{"formula": "InGaSSe", "sg": "R3m", "case": "sheet, 2 layers", "xc": "r²SCAN", "remark": "doubtful", "electron affinity [eV]": 4.29}
{"formula": "LiAlS2", "sg": "R3m", "case": "(11-20) surface, 9.4 Å film", "xc": "GGA-PBEsol", "⟨dNN⟩ [Å]": 2.228, "slab thickness between the outermost nuclei [Å]": 8.479, "separation of the closest pair of atoms [Å]": 2.108}